PET-OMat-S (machine-learned potential) gives WMo2 [Fmmm, orthorhombic] a frequency of the highest optical mode at Γ in the computed cell of 261.2 cm^-1. DFT (r2SCAN) gives Si2SO3 [C2, monoclinic] a frequency of the highest optical mode at Γ in the computed cell of 1074 cm^-1 and a ΔE_mix vs. I-42d SiS2 and I-42d SiO2 of 59.50 meV/atom. optB88-vdW predicts that HfSe5 [Cmcm, orthorhombic] has a frequency of the highest optical mode at Γ in the computed cell of 277.7 cm^-1. optB86b-vdW predicts that HfTiRh2As2 [P-4m2, tetragonal] has a frequency of the highest optical mode at Γ in the computed cell of 266.2 cm^-1. DFT (r2SCAN) predicts that zinc-blende BeS [F-43m] has a frequency of the highest optical mode at Γ in the computed cell of 660.6 cm^-1. BEEF-vdW gives Na2HgBr3Cl [Amm2, orthorhombic] a frequency of the highest optical mode at Γ in the computed cell of 233.3 cm^-1 and a ΔE_mix vs. Cmmm Na2HgBr4 and Cmmm Na2HgCl4 of 5.537 meV/atom. DFT-PBEsol predicts that Cd4TeO3 [P-43m, cubic] has a frequency of the highest optical mode at Γ in the computed cell of 377.5 cm^-1 and a ΔE_mix vs. F-43m CdTe and F-43m CdO of 139.4 meV/atom. DFT (r2SCAN) gives Ag4SiGeS6 [Cm, monoclinic] a frequency of the highest optical mode at Γ in the computed cell of 567.9 cm^-1. DFT (r2SCAN) gives SiGe3C4 [P-43m] a frequency of the highest optical mode at Γ in the computed cell of 789.8 cm^-1 and a ΔE_mix vs. F-43m SiC and F-43m GeC of 5.353 meV/atom. r²SCAN+rVV10 predicts that MoWF10 [P-1, triclinic] has a frequency of the highest optical mode at Γ in the computed cell of 733.7 cm^-1, a maximum site-projected spin moment of 0.845 μ_B and a ΔE_mix vs. C2/c MoF5 and C2/c WF5 of -38.81 meV/atom. DFT-PBEsol predicts that SrAg3AlGa [P63/mmc] has a frequency of the highest optical mode at Γ in the computed cell of 280.2 cm^-1 and a ΔE_mix vs. P6/mmm SrAg3Ga2 and P6/mmm SrAg3Al2 of 3.666 meV/atom. hybrid DFT (HSE06) gives LiAgIn2Se3S [P1, triclinic] a frequency of the highest optical mode at Γ in the computed cell of 339.3 cm^-1 and a ΔE_mix vs. I-4 LiAgIn2S4 and I-4 LiAgIn2Se4 of 2.056 meV/atom.